compound  case  theory  remark  Y 3d5/2 relative binding energy (substrate line set to zero) [eV]
hydroxylated bixbyite Y2O3(111) surface with 3.1 bridging OH groups per nm²  surface Y atom (bonded to 5 O, and to Cl of the adsorbate; 1.5 Å below the adsorbate-free surface's top heavy atom) beside reacted MoO2Cl2 (split into ClMoO2 (on O and Y) and Cl (on Y)), 0.52 nm⁻² coverage  HSE06 ΔSCF on r²SCAN+rVV10 geometries  its lab check passed, but had no case like this; other products may be lower; less sure for a transition metal in a compound  0.50